Computed values

Task: estimate the PBEsol result for Sn on the Ru site (Sn_{Ru}) in Ti4RuAlN2 (No. 187) (1 in 4).
Answer: density of states within about 0.4 eV of the Fermi level 0.534 states/eV per atom

Task: estimate the PET-MAD-S 1.6+D3(BJ) (machine-learned potential) result for a neutral Ga antisite on the Sb site (Ga_{Sb}) in InGaPSb (No. 24) (32-atom cell, from the pure elements).
Answer: formation energy 1.28 eV

Task: estimate the TM result for In2Ga5Sb7 (No. 1).
Answer: calculated gap between filled and empty levels 0.163 eV

Q: What does MACE-MPA-0 (machine-learned potential) give for YPt5Al2 (I4/mmm)?
A: The shear modulus (Hill average) is 68.85 GPa, the Young's modulus (Hill average) is 183.6 GPa, the elastic constant C11 is 267.5 GPa, the elastic constant C12 is 138.7 GPa, the elastic constant C13 is 146.8 GPa and the elastic constant C33 is 249.1 GPa.

Task: estimate the SevenNet-l3i5 (machine-learned potential) result for CaNi2P4(0 1 0) (No. 70) (4.6 Å film).
Answer: surface energy 0.68 J/m2

Q: What does HSE06 give for As on the Sb site (As_{Sb}) in Y4SiSb2 (No. 122) (1 in 8)?
A: The substitution energy is -0.49 eV.

Task: estimate the rev-vdW-DF2 result for In4TeSe2S (No. 6) (remark: doubtful: the gap is so narrow that the bands may be inverted).
Answer: hole mass (harmonic mean over directions) 0.102 m_e

Q: What does PBEsol+D3 give for a sheet of InAlCl6 (C2) (3 layers)?
A: The ionization energy is 7.69 eV.